When Mg<sub>4</sub>AlGa<sub>3</sub>Te<sub>4</sub>Se<sub>6</sub> [Cm, monoclinic] is calculated with rev-vdW-DF2, the excess enthalpy over a mechanical mixture of P-3m1 Mg<sub>2</sub>Ga<sub>2</sub>Te<sub>2</sub>Se<sub>3</sub> and P-3m1 Mg<sub>2</sub>Al<sub>2</sub>Te<sub>2</sub>Se<sub>3</sub> is -0.281 meV atom⁻¹.